A neutral palladium-on-calcium antisite (Pd_Ca) (16-fold site) in Ca3Pd7Ag2 in C2/m, No. 12 (calculated in a cell of 36 atoms) was studied in DFT (r2SCAN), where its average outward breathing displacement of the defect's nearest neighbours equals -0.091 angstrom and its maximum host-atom displacement Δr_max equals 0.763 angstrom.

Within DFT (r2SCAN), Pd3In (0001) in P63/mmc, No. 194 (9.1 Å thick film) (remark: doubtful) is found to have an electronic density of states near the Fermi level (within about 0.2 eV) of 0.867 states/eV per atom.

Within optB88-vdW, Fe4Ni3 in P-1, No. 2 is found to have an electronic density of states near the Fermi level (within about 0.4 eV) of 0.919 states/eV per atom, an electron spin polarization in an energy window around EF of -39.64 % and a maximum local spin moment of 2.617 μB.

Sc4HfAl2 (0001) in R-3m, No. 166 (14.5 Å thick film) was studied in DFT (r2SCAN), where its γ_surf equals 1.3 J/m2.

Within hybrid DFT (HSE06), ordered AlSb0.5P0.5 in I-42d, No. 122 is found to have an AlP–AlSb mixing energy (P42/mnm endmembers as reference) of 75.62 meV per atom.

Within hybrid DFT (HSE06), Ag substituting for Pt (site 2 of 3) in TaRh6Pt5 in Cmmm (1 in 15) (remark: doubtful: it includes the strain energy of another functional's geometry) is found to have a ΔE_sub of 1.6 eV.

An atomically thin sheet of ordered GaSe0.5S0.5 in Cm, No. 8 (2 monolayers) was studied in r²SCAN+D4 (remark: doubtful), where its ionisation energy equals 5.8 eV.

The (10-10) surface of BaIrGa2 in P63/mmc (11.1 Å film) was studied in r²SCAN+D3(BJ)-ATM+SOC, where its electronic density of states near the Fermi level (within about 0.2 eV) equals 0.681 states/eV per atom.

A neutral scandium vacancy (V_Sc) in ScAgGa in P-6m2, No. 187 (36-atom host supercell, chemical potentials taken from the elemental phases) was studied in DFT (r2SCAN), where its E_form equals 2.4 eV.

A hafnium substitutional on titanium (Hf_Ti) in L12 TiIr3 in Pm-3m, No. 221 (1-in-8 replacement) was studied in DFT-PBEsol, where its electronic density of states near the Fermi level (within about 0.4 eV) equals 0.728 states/eV per atom.

Within optB86b-vdW, WCrB in Immm, No. 71 (remark: doubtful: it includes the strain energy of another functional's geometry) is found to have a ΔEf of -0.3 eV per atom.

Within DFT-PBEsol, Nb2W5C2N5 in P-6m2, No. 187 is found to have a ΔEf of -0.6 eV per atom.

Within HSE12s, Ba2HgAsSb (100) in P21/m, No. 11 (15.3 Å thick film) is found to have an electron affinity of 2.4 eV.

Within MS0, neutral interstitial hydrogen (H_i) in Sc2AgGa2 in P4/mbm, No. 127 (30-atom host supercell, chemical potentials taken from the elemental phases) (remark: doubtful: it includes the strain energy of another functional's geometry) is found to have an E_form of -0.3 eV.

A gallium substitutional on cobalt (Ga_Co) (site 2 of 2) in Co3Ni in I4/mmm, No. 139 (1-in-24 replacement) was studied in DFT-PBEsol, where its electronic density of states near the Fermi level (within about 0.4 eV) equals 1.072 states/eV per atom, its electron spin polarization in an energy window around EF equals -62.01 %, its total spin moment ms of the cell equals 41.53 μB and its maximum local spin moment equals 1.695 μB.

Within hybrid DFT (HSE06), KLiTlSb in R3m is found to have a calculated VBM–CBM gap of 0.6 eV.